Crystal	Case	Theory	Remark	Result
Si(111) with a full layer of H, one on each top Si atom	etch step (*Si)SiH2F → *SiH + SiHF(g) (SiHF leaving), 1.15 nm² slab cell	rev-vdW-DF2//r2SCAN+rVV10	r2SCAN+rVV10 missed its lab check on barriers; the products lie above the transition state; the saddle covers only part of the step; the saddle may be that of another motion	reaction barrier 1.82 eV; overall barrier including desorption (largest rise from any state to a later one) 2.25 eV
amorphous SiO2 with 4.1 OH per nm²	etch step (*O)3Si(OH) + FNO(g) → (*O)3SiF + OH(NO)(g) (FNO replacing OH), at a site where one Si atom starts bonded to O at 1.59, O at 1.61, O at 1.64, O at 1.65 Å, 1.45 nm² cell	HSE06-D3(BJ)//r2SCAN+rVV10	r2SCAN+rVV10 missed its lab check on barriers; a lower path may exist; one patch of a glass that a learned potential made; one site of one small amorphous model; the saddle may be that of another motion; the surface is metastable, as it has a lower form	activation barrier relative to the adsorbed state 0.77 eV; transition state energy with respect to the separated reactants 0.37 eV; reverse activation energy from the adsorbed products 1.12 eV; overall barrier including desorption (largest rise from any state to a later one) 0.82 eV